When VRu3Te6 [R-3, #148] is calculated with r2SCAN, the elastic constant C33 is 126.5 GPa, the elastic constant C44 is 62.78 GPa, the highest zone-centre vibration of the computed cell is 222.8 cm⁻¹, the Poisson's ratio (Hill average) is 0.240, the longitudinal speed of sound in a polycrystal is 4.335 km/s and the transverse speed of sound in a polycrystal is 2.535 km/s.
We ran PBEsol on HfNb2N [P4/nmm] and found that its elastic constant C33 is 327.7 GPa, its elastic constant C44 is 51.14 GPa, its Poisson's ratio (Hill average) is 0.360, its longitudinal speed of sound in a polycrystal is 5.277 km/s, its transverse speed of sound in a polycrystal is 2.466 km/s and its elastic Debye temperature is 337.2 K.
When MgZrSb [P4/nmm, #129] is calculated with PBEsol, the elastic constant C33 is 163.1 GPa, the elastic constant C44 is 34.18 GPa, the Poisson's ratio (Hill average) is 0.274, the longitudinal speed of sound in a polycrystal is 4.720 km/s, the transverse speed of sound in a polycrystal is 2.634 km/s and the elastic Debye temperature is 308.4 K.
When Mg2B [P-3m1] is calculated with PBEsol, the elastic constant C33 is 101.4 GPa, the elastic constant C44 is 22.17 GPa, the Poisson's ratio (Hill average) is 0.232, the longitudinal speed of sound in a polycrystal is 7.662 km/s, the transverse speed of sound in a polycrystal is 4.525 km/s and the elastic Debye temperature is 595.5 K.
When CaPtGeSi2 [I4mm, #107] is calculated with PBEsol, the elastic constant C33 is 175.8 GPa, the elastic constant C44 is 44.66 GPa, the Poisson's ratio (Hill average) is 0.331, the longitudinal speed of sound in a polycrystal is 4.861 km/s, the transverse speed of sound in a polycrystal is 2.442 km/s and the elastic Debye temperature is 310.5 K.
We ran PBEsol on Ti3MoRu2 [P4/mmm, #123] and found that its elastic constant C33 is 368.6 GPa, its elastic constant C44 is 79.08 GPa, its Poisson's ratio (Hill average) is 0.320, its longitudinal speed of sound in a polycrystal is 6.312 km/s, its transverse speed of sound in a polycrystal is 3.246 km/s and its elastic Debye temperature is 443.6 K.
We ran PBEsol on ZrTi2In5 [I4/mmm] and found that its elastic constant C33 is 158.7 GPa, its elastic constant C44 is 65.78 GPa, its Poisson's ratio (Hill average) is 0.254, its longitudinal speed of sound in a polycrystal is 4.690 km/s, its transverse speed of sound in a polycrystal is 2.695 km/s and its elastic Debye temperature is 328.1 K.
When SrRuIrSi2 [I-4m2, #119] is calculated with PBEsol, the elastic constant C33 is 133.2 GPa, the elastic constant C44 is 80.40 GPa, the Poisson's ratio (Hill average) is 0.207, the longitudinal speed of sound in a polycrystal is 5.150 km/s, the transverse speed of sound in a polycrystal is 3.130 km/s and the elastic Debye temperature is 396.0 K.
We ran PBEsol on MgZrRh [P4/nmm] and found that its elastic constant C33 is 98.76 GPa, its elastic constant C44 is 67.68 GPa, its Poisson's ratio (Hill average) is 0.244, its longitudinal speed of sound in a polycrystal is 4.905 km/s, its transverse speed of sound in a polycrystal is 2.855 km/s and its elastic Debye temperature is 360.8 K.
We ran rVV10 on ZrTiSnS6 [R3, #146] and found that its elastic constant C33 is 37.84 GPa, its elastic constant C44 is 8.77 GPa and its Poisson's ratio (Hill average) is 0.272.
When SrMg3La2 [P4/mmm, #123] is calculated with PBEsol, the elastic constant C33 is 41.15 GPa, the elastic constant C44 is 30.93 GPa, the Poisson's ratio (Hill average) is 0.243, the longitudinal speed of sound in a polycrystal is 3.771 km/s, the transverse speed of sound in a polycrystal is 2.197 km/s and the elastic Debye temperature is 229.7 K.
When K2AgAuTe2 [P-6m2, #187] is calculated with PBEsol, the elastic constant C33 is 25.49 GPa, the elastic constant C44 is 10.97 GPa, the Poisson's ratio (Hill average) is 0.277, the longitudinal speed of sound in a polycrystal is 2.964 km/s, the transverse speed of sound in a polycrystal is 1.647 km/s and the elastic Debye temperature is 174.3 K.
We ran PBEsol on FeAl6Si2 [P-62m, #189] and found that its elastic constant C33 is 155.7 GPa, its elastic constant C44 is 58.00 GPa, its Poisson's ratio (Hill average) is 0.251, its longitudinal speed of sound in a polycrystal is 7.463 km/s, its transverse speed of sound in a polycrystal is 4.302 km/s and its elastic Debye temperature is 575.1 K.
We ran PBEsol on TiNbGe [I4/mmm, #139] and found that its elastic constant C33 is 319.5 GPa, its elastic constant C44 is 57.98 GPa and its Poisson's ratio (Hill average) is 0.378.
We ran PBEsol on Cs3K2AuAs2 [R-3m, #166] and found that its elastic constant C33 is 46.54 GPa, its elastic constant C44 is 6.10 GPa, its Poisson's ratio (Hill average) is 0.283, its longitudinal speed of sound in a polycrystal is 2.526 km/s, its transverse speed of sound in a polycrystal is 1.389 km/s and its elastic Debye temperature is 140.8 K.
When AlGeO3 [P-31m] is calculated with PBEsol, the elastic constant C33 is 201.8 GPa, the elastic constant C44 is 43.84 GPa, the Poisson's ratio (Hill average) is 0.278, the longitudinal speed of sound in a polycrystal is 7.459 km/s, the transverse speed of sound in a polycrystal is 4.137 km/s and the elastic Debye temperature is 604.0 K.